Computed values

Compound & Space group & System & Functional & Result \\
\hline
Cr$_3$Sn & P6$_3$/mmc, hexagonal & - & PET-OMat-S (machine-learned potential) & bulk modulus 148 GPa \\
BaCo3Pb2 & P6/mmm & - & PBEsol & density of states within about 0.4 eV of the Fermi level 1.331 states/eV per atom; shear modulus (Hill average) 48.19 GPa; Young's modulus (Hill average) 122.7 GPa; elastic constant C11 141.5 GPa; elastic constant C12 48.24 GPa; elastic constant C13 67.09 GPa \\
TiFe$_2$Al & P4/mmm, tetragonal & - & r2SCAN-L & density of states within about 0.4 eV of the Fermi level 1.060 states/eV per atom; spin polarisation near the Fermi level -39.86 %; largest spin moment on one atom 0.356 μB \\
Fe2Pt2NiAuCu2 & P-4m2 & 1 + 1 superlattice & SevenNet-l3i5 (machine-learned potential) & volume 13.7 Å³/atom \\